Calculated properties

| crystal | system | functional | largest harmonic wavenumber [cm⁻¹] |
|---|---|---|---|
| aqueous [Al(C2H3O2)(OH)(H2O)4]⁺ | octahedral, singlet, ligand bound by 1 carboxyl O; ligand, in any protonation state: acetate | B3LYP-D4/C-PCM with no outer waters | 3855 |
| neutral complex [MoO(O2)2(H2O)2] in water | distorted pentagonal bipyramidal, singlet, ligand bound by 4 O; ligand, in any protonation state: peroxide | B3LYP-D4/C-PCM with no outer waters | 3836 |
| neutral complex [Sn(C2H3O2)(OH)3(H2O)2] in water | distorted octahedral, singlet, ligand bound by 1 carboxyl O; ligand, in any protonation state: acetate | B3LYP-D4/C-PCM with no outer waters | 3793 |
| aqueous [Bi(C2H5O7P2)(OH)(H2O)4]⁻ | distorted pentagonal bipyramidal, singlet, ligand bound by 2 phosphoryl O, protonated at alcohol O and phosphoryl O; ligand, in any protonation state: 1-hydroxyethane-1,1-diphosphonate | B3LYP-D4/C-PCM with no outer waters | 3837 |
| neutral complex [GeCl3(OH)] in water | tetrahedral geometry, singlet state | B3LYP-D4/C-PCM with no outer waters | 3733 |
| neutral complex [Zn(C8H4O4)(H2O)5] in water | octahedral, singlet, ligand bound by 1 carboxyl O; ligand, in any protonation state: phthalate | B3LYP-D4/C-PCM with no outer waters | 3827 |
| aqueous-phase [VCl(OH)(H2O)4]+ | octahedral, S = 1 | B3LYP-D4/C-PCM with no outer waters | 3817 |
| aqueous C3H10N2 | singlet; ligand, in any protonation state: 1,3-diaminopropane | B3LYP-D4/C-PCM with no outer waters | 3552 |